Calculated properties

- amorphous Al2O3 with a surface OH density of 7.2 nm⁻², O atom (in CH3O3S; bonded to S, and to Al of the surface) of reacted MeSO3H (split into CH3O3S (on Al) and H (on O)), surface coverage 0.90 nm⁻²: HSE06 ΔSCF on r2SCAN+rVV10 geometries (remark: its lab check passed, but had no case like this; one small patch, and a learned potential made the glass; the surface is metastable, as it has a lower form; other products may be lower) O 1s binding energy (referenced to the vacuum level of the adsorbate-free surface, calibrated to one measured line) 537.75 eV, binding energy offset of the oxygen 1s photoemission peak from the substrate's own peak 1.76 eV
- amorphous SiO2 with 4.1 OH per nm², surface O atom (bonded to H and Si, and to Ta of the adsorbate; donating an H bond to O; 0.1 Å below the adsorbate-free surface's top heavy atom) beside intact adsorbed TaF5, coverage 0.69 per nm²: r2SCAN ΔSCF on r2SCAN+rVV10 geometries (remark: its lab check passed, but had no case like this; one small patch, and a learned potential made the glass; the surface is metastable, as it has a lower form) O 1s binding energy (referenced to the vacuum level of the adsorbate-free surface, calibrated to one measured line) 539.19 eV, binding energy offset of the oxygen 1s photoemission peak from the substrate's own peak 0.98 eV, O 1s XPS shift due to initial-state effects, measured from the substrate's own peak 0.83 eV, ΔBE_final(O 1s) vs. substrate peak 0.15 eV